First-principles data

crystal  symmetry  functional  B0 [GPa]
Co5SbTe2  I4/mmm  rVV10  55
Y3CuZn3Si2  P-62m  PBEsol  95
In6AsPS4  C2/m  PBEsol  72
Al5P2As2Sb  I-4m2  PET-OMat-S (machine-learned potential)  68
LuIn2GaO6  P-6m2  PET-OMat-S (machine-learned potential)  151
BaZn2SiSn  I4mm  SevenNet-0 (machine-learned potential)  45
ZrCuSn  P-6m2  HSE06  116
AlPSSe3  P1  MACE-MPA-0+D3(BJ) (machine-learned potential)  27